isolated Co(ads) on biaxially strained Cu(110) (ε = −3%, compressive); r²SCAN+rVV10; shortest interatomic distance to Cu at the top of the lowest hopping barrier: 2.35 Å; saddle-point height over the outermost atom of the clean surface, lowest-energy hopping path: 0.94 Å; Bader partial charge at the lowest-barrier hop's transition state: 0.15 e; adatom local spin magnetic moment, magnitude, by Hirshfeld analysis at the saddle of the minimum-barrier hop: 2.09 Bohr magnetons